1. tetragonal Ba2AgZn4Al3 in P-4m2: DFT (r2SCAN) Ba-5d N(E_F) per eV per Ba atom 0.65, Ag-4d N(E_F) per eV per Ag atom 0.042, Zn-3d N(E_F) per eV per Zn atom 0.010, Al-3p N(E_F) per eV per Al atom 0.60
2. orthorhombic Cs6SF4 in Cmcm: r²SCAN+rVV10 electron effective mass m_e* along the a direction 0.46 m0, effective electron mass in the c direction 0.50 m0, electron effective mass along the b axis 0.53 m0
3. monoclinic Cs2Pa3IrO12 in C2/m: DFT (r2SCAN) computed energy gap 0.14 eV
4. Co3Sn4 in R-3m: DFT (r2SCAN) magnetic moment per atom 0.00 Bohr magnetons per atom
5. monoclinic SrMn4O8 in C2/m: r²SCAN+U 44 component of the elastic stiffness tensor in Voigt notation 18.8 GPa, 55 component of the elastic stiffness tensor in Voigt notation 21.8 GPa, 66 component of the elastic stiffness tensor in Voigt notation 75.9 GPa, 15 component of the elastic stiffness tensor in Voigt notation -7.8 GPa, 25 component of the elastic stiffness tensor in Voigt notation 5.4 GPa, 35 component of the elastic stiffness tensor in Voigt notation 7.0 GPa
6. Ni2SiAs in Pbca: DFT (r2SCAN) 11 component of the elastic stiffness tensor in Voigt notation 239 GPa, 12 component of the elastic stiffness tensor in Voigt notation 130 GPa, 13 component of the elastic stiffness tensor in Voigt notation 105 GPa, 22 component of the elastic stiffness tensor in Voigt notation 208 GPa, 23 component of the elastic stiffness tensor in Voigt notation 132 GPa, 33 component of the elastic stiffness tensor in Voigt notation 232 GPa
7. cubic Ba2MnTaS6 in Fm-3m: DFT (r2SCAN) heat of formation -1.59 eV atom⁻¹
8. trigonal Ca2Zn6In in P-3m1: DFT (r2SCAN) CIELAB lightness L* 89, CIELAB a* (+ red, − green) 0.00, color parameter b* 6, CIELAB chroma 6